Relaxed structures from a DFT study of the reaction O-H* + GaCl3 → O-GaCl2* + HCl (first ligand exchange) on hydroxylated monoclinic HfO2(-111), with 2.3 terminal OH and 2.3 bridging OH per nm²

They can include metastable forms, forms that only their symmetry keeps from distorting, and reference structures, such as a clean host or a free molecule. Many lattices were held, and may come from another functional. Learned potentials proposed many of the starting structures, and made any amorphous part.

A slab (2 Cl, 1 Ga, 11 H, 36 Hf and 78 O atoms), relaxed in r2SCAN+rVV10 with the first 45 atoms held:
128
Lattice="11.8704 0 0 -4.9449 11.0328 0 0 0 27.5" pbc="T T F"
H 5.751 0.775 6.004
H 0.148 4.439 6
H 6.411 8.122 6.001
O 6.536 0.742 6.556
O 0.933 4.409 6.553
O 7.196 8.091 6.554
H 7.313 2.317 6.789
H 1.708 5.995 6.787
H -3.897 9.674 6.787
O 7.827 3.063 7.194
O 2.221 6.74 7.193
O -3.384 10.418 7.194
O 10.59 0.437 7.717
O 4.985 4.115 7.717
O -0.62 7.793 7.717
O 4.18 0.523 7.891
O -1.425 4.201 7.891
O 4.84 7.878 7.891
O 1.743 1.992 8.309
Hf 9.5 2.307 8.263
O 8.008 5.67 8.308
Hf 3.895 5.984 8.263
O 2.403 9.348 8.307
Hf -1.71 9.662 8.263
Hf 6.26 0.164 8.485
O 8.253 0.694 8.528
Hf 3.756 2.563 8.468
Hf 0.655 3.841 8.484
O 2.648 4.372 8.528
Hf -1.849 6.241 8.467
Hf 6.92 7.519 8.484
O -2.957 8.05 8.527
Hf 4.416 9.918 8.467
Hf 0.508 0.409 8.787
Hf 6.774 4.087 8.787
Hf 1.168 7.764 8.787
O 5.817 2.115 9.188
O 0.213 5.793 9.187
O 6.478 9.47 9.187
O -0.555 2.245 9.378
O 5.71 5.923 9.378
O 0.105 9.6 9.378
O 8.502 3.201 9.728
O 2.897 6.879 9.728
O -2.708 10.556 9.728
O 3.698 2.768 10.433
O -1.904 6.442 10.435
O 4.363 10.122 10.436
O 6.61 0.146 10.784
O 1.006 3.828 10.782
O 7.273 7.519 10.791
O 0.208 0.293 10.94
O 6.468 3.98 10.939
O 0.864 7.652 10.936
Hf 5.492 1.983 11.292
Hf -0.11 5.654 11.292
Hf 6.147 9.334 11.292
Hf -0.269 2.279 11.543
Hf 0.388 9.631 11.54
O 4.222 0.413 11.606
O -1.379 4.089 11.616
Hf 5.993 5.964 11.565
O 4.881 7.771 11.602
O 9.627 1.678 11.675
Hf 8.51 3.496 11.75
O 4.022 5.361 11.686
O -1.599 9.039 11.672
Hf -2.697 10.858 11.746
Hf 2.909 7.171 11.758
Hf 8.359 0.119 11.982
Hf 2.754 3.796 11.983
Hf -2.848 7.465 11.981
O 1.767 1.799 12.348
O 8.03 5.479 12.34
O 2.422 9.148 12.35
O 7.237 1.952 12.489
O 1.633 5.628 12.501
O -3.983 9.307 12.541
O 4.54 3.003 12.836
O -1.055 6.685 12.838
O 5.214 10.344 12.854
O -0.282 2.526 13.574
O 5.988 6.265 13.594
O 0.356 9.876 13.57
O 8.808 3.517 13.909
O 3.204 7.196 13.939
O -2.409 10.886 13.904
O 2.42 3.654 14.078
O -3.167 7.344 14.082
O 3.075 11.027 14.06
Hf 1.467 1.693 14.507
Hf 7.726 5.356 14.493
Hf 2.117 9.038 14.494
O 5.587 1.384 14.717
O -0.012 5.068 14.717
Hf -3.617 9.299 14.735
Hf 7.587 1.925 14.788
Hf 4.489 3.209 14.802
Hf 1.988 5.605 14.799
Hf -1.108 6.878 14.804
Hf 5.145 10.579 14.815
O 6.28 8.758 14.881
O 0.255 0.093 15.001
Hf -1.263 3.472 15.034
O 6.5 3.75 14.952
O 0.892 7.448 14.999
Hf -0.601 10.833 15.033
Hf 4.994 7.143 15.133
O 9.659 1.567 15.399
O 4.053 5.227 15.394
O -1.594 8.941 15.428
O 3.9 9.058 15.501
O 3.26 1.655 15.567
O -2.335 5.335 15.555
O 6.748 6.291 16.036
O 0.419 2.721 16.088
O 1.068 10.072 16.083
H 0.932 3.473 16.496
H 1.587 10.822 16.488
O 7.286 1.331 16.71
O 1.686 5.02 16.72
O -3.796 8.786 16.861
H -2.911 8.816 17.25
H 8.056 1.299 17.286
H 2.451 5.012 17.303
Ga 7.168 7.262 17.514
Cl 5.033 7.717 17.93
Cl 8.363 6.465 19.083

A slab (2 Cl, 1 Ga, 11 H, 36 Hf and 78 O atoms), relaxed in r2SCAN+rVV10 with the first 45 atoms held:
128
Lattice="11.8704 0 0 -4.9449 11.0328 0 0 0 27.5" pbc="T T F"
H 5.751 0.775 6.004
H 0.148 4.439 6
H 6.411 8.122 6.001
O 6.536 0.742 6.556
O 0.933 4.409 6.553
O 7.196 8.091 6.554
H 7.313 2.317 6.789
H 1.708 5.995 6.787
H -3.897 9.674 6.787
O 7.827 3.063 7.194
O 2.221 6.74 7.193
O -3.384 10.418 7.194
O 10.59 0.437 7.717
O 4.985 4.115 7.717
O -0.62 7.793 7.717
O 4.18 0.523 7.891
O -1.425 4.201 7.891
O 4.84 7.878 7.891
O 1.743 1.992 8.309
Hf 9.5 2.307 8.263
O 8.008 5.67 8.308
Hf 3.895 5.984 8.263
O 2.403 9.348 8.307
Hf -1.71 9.662 8.263
Hf 6.26 0.164 8.485
O 8.253 0.694 8.528
Hf 3.756 2.563 8.468
Hf 0.655 3.841 8.484
O 2.648 4.372 8.528
Hf -1.849 6.241 8.467
Hf 6.92 7.519 8.484
O -2.957 8.05 8.527
Hf 4.416 9.918 8.467
Hf 0.508 0.409 8.787
Hf 6.774 4.087 8.787
Hf 1.168 7.764 8.787
O 5.817 2.115 9.188
O 0.213 5.793 9.187
O 6.478 9.47 9.187
O -0.555 2.245 9.378
O 5.71 5.923 9.378
O 0.105 9.6 9.378
O 8.502 3.201 9.728
O 2.897 6.879 9.728
O -2.708 10.556 9.728
O 3.697 2.759 10.433
O -1.906 6.447 10.437
O 4.358 10.119 10.433
O 6.605 0.147 10.783
O 1.006 3.822 10.781
O 7.276 7.505 10.79
O 0.209 0.295 10.938
O 6.474 3.979 10.936
O 0.864 7.658 10.94
Hf 5.492 1.978 11.29
Hf -0.114 5.655 11.293
Hf 6.15 9.334 11.291
Hf -0.269 2.274 11.538
Hf 5.997 5.959 11.54
O 4.223 0.413 11.624
O -1.38 4.086 11.61
O 4.885 7.77 11.612
Hf 0.387 9.637 11.571
O 9.623 1.68 11.666
Hf 8.512 3.492 11.749
O 4.019 5.366 11.667
Hf 2.902 7.178 11.748
O -1.587 9.034 11.69
Hf -2.692 10.845 11.757
Hf 8.355 0.12 11.977
Hf 2.756 3.802 11.971
Hf -2.843 7.464 11.999
O 1.775 1.786 12.356
O 8.035 5.474 12.357
O 2.418 9.158 12.355
O 7.232 1.946 12.496
O 1.632 5.633 12.491
O -3.974 9.305 12.505
O 4.558 3.024 12.828
O 5.201 10.363 12.836
O -1.056 6.66 12.851
O -0.28 2.526 13.565
O 5.985 6.216 13.573
O 0.359 9.903 13.61
O 8.796 3.501 13.9
O 3.203 7.201 13.907
O -2.398 10.865 13.97
O 2.427 3.677 14.053
O -3.157 7.337 14.105
O 3.086 11.023 14.076
Hf 1.468 1.688 14.499
Hf 7.733 5.356 14.497
Hf 2.109 9.04 14.499
O 5.597 1.419 14.738
O 0.002 5.039 14.731
O 6.234 8.756 14.715
Hf 7.594 1.934 14.799
Hf 4.494 3.253 14.786
Hf 1.995 5.603 14.792
Hf -1.084 6.804 14.831
Hf -3.687 9.295 14.773
Hf 5.125 10.575 14.8
O 0.215 0.104 14.972
Hf -1.266 3.44 15.033
O 6.513 3.783 15
Hf 4.993 7.15 15.029
O 0.911 7.427 14.978
Hf -0.581 10.912 15.115
O 9.657 1.566 15.406
O 4.061 5.263 15.401
O -1.486 8.89 15.421
O 3.268 1.739 15.518
O -2.349 5.272 15.533
O 3.919 9.014 15.559
O 0.421 2.703 16.083
O 6.694 6.412 16.086
O 1.136 10.075 16.068
H 0.938 3.459 16.484
H 7.216 7.139 16.505
H 1.638 10.799 16.526
O 7.307 1.361 16.727
O 1.708 4.973 16.704
O -3.782 8.765 16.724
Ga -2.059 8.791 17.24
H 8.079 1.351 17.3
H 2.477 4.943 17.281
Cl -1.347 10.786 17.849
Cl -1.007 7.016 17.884
